{"formula": "InSeO3F", "sg": "P21/m", "xc": "DFT (r2SCAN)", "remark": "without LO-TO splitting", "highest optical phonon frequency at Γ [cm-1]": 866}